Computed values

1. orthorhombic HfZnGaAl (Pmmm, orthorhombic): r²SCAN resistivity rise at 300 K 0.37 % per K, resistivity at 77 K 1.0 μΩ cm, resistivity of 8nm wire along best of three axes at 300 K 26 μΩ cm, current weighted mean free path at 300 K 21 nm, Drude lifetime at 300 K 19 fs, electronic thermal conductivity by Wiedemann Franz at 300 K 100 W/(m K)
2. monoclinic tin(II) phenylphosphonate (Cc, monoclinic), holes in the valence band: HSE06 with spin–orbit coupling (remark: The holes are so heavy that they may hop rather than move in bands, which the calculation assumes) Seebeck coefficient at 300 K (doping 1e+18 per cm³) 727 μV/K, Seebeck coefficient at 300 K (doping 1e+19 per cm³) 529 μV/K, Seebeck coefficient at 300 K (doping 1e+20 per cm³) 330 μV/K, Seebeck coefficient at 300 K (doping 1e+21 per cm³) 136 μV/K